Simulation summary

monoclinic HfO2, pair made of S at the O position and the O vacancy, O sites: CN = 3 to Hf, d_avg = 2.08 Å, and CN = 3 to Hf, d_avg = 2.08 Å, M = 1 μB (q = +1), 0 μB (q = 0), metastable at q = 0 by DFT-r2SCAN (remark: such barriers missed their lab check, and real ones can be far lower) -> classical electron trapping barrier from configuration-coordinate potential energy curves, defect charge +1 before capture 0.00 eV, Marcus-theory energy barrier to electron capture, initial charge +1 0.00 eV
F-exchanged α-quartz SiO2(0001) (9.7 geminal silanols per nm², 6.3 OH→F exchanges per nm²), one impact of a neutral 25 eV Ar atom, normal incidence, impact line 0.42 Å from a top F atom and 1.70 Å from a H atom 0.1 Å below the top, slab at 0 K, at peak force on the projectile by r2SCAN molecular dynamics (remark: one trajectory, not a mean) -> force F exerted on the projectile 29.4 eV/Å, projectile distance to the closest fluorine atom 1.57 Å, projectile position along the inward surface normal, with the highest host atom as zero -1.22 Å
Ru(0001) with 1 ML of H in fcc sites, O atom (in a molecule with no bond to the surface; bonded to C and Hf; O-C 1.39 Å, O-Hf 1.90 Å) of intact adsorbed Hf(OMe)4, surface coverage 0.99 nm⁻² by RPBE ΔSCF on r2SCAN+rVV10 geometries (remark: its lab check passed, but had no case like this; the hole is probably overscreened in this small cell) -> EB(O 1s) (EF = 0, calibrated to one experimental line) 532.27 eV